First-principles data

PBEsol gives AgAuSnTiTe4 (space group C2) an Ag2SnTiTe4–Au2SnTiTe4 mixing energy (Fmm2 endmembers as reference) of 1.179 meV per atom.